With DFT (r2SCAN), we obtain for a Ga atom (bonded to 4 O at 1.80 to 1.91 Å) (the higher in coupling of 2 such) in underdense amorphous InGaZnO4 of density 5.53 g/cm³ (melt-quench model no. 5, without defects) (remark: such values missed their lab check; a learned potential made the glass) a quadrupole coupling C_Q of ⁷¹Ga of 19.6 MHz and a field-gradient asymmetry η of 0.63.